| Compound | Symmetry | Functional | Remark | net magnetization [μB/atom] |
|---|---|---|---|---|
| Rh2Th2O7 | Fd-3m, #227 | r2SCAN meta-GGA | - | 0.00 |
| PbGd15O24 | P1, #1 | r2SCAN meta-GGA | the magnetic order is undecided | 0.00 |
| PbSc4S3 | I4/mmm, #139 | r²SCAN+rVV10 | - | 0.00 |
| Zr2Al3C4 | P63/mmc, #194 | r2SCAN meta-GGA | - | 0.00 |